First-principles data

| Crystal | Symmetry | System | Theory | Remark | Energy relative to the most stable terrace site [eV] |
|---|---|---|---|---|---|
| Cu | Fm-3m | adsorbed atomic Br on the (100) surface, unreconstructed, with the step along [011], on the vicinal (9 -1 1) surface with terraces 11.4 Å wide, one Br per 7.6 Å of step, with Br at the step, bonded to 2 Cu of the step's edge and 2 Cu of the terrace | PBEsol | not checked against measurements | -0.05 |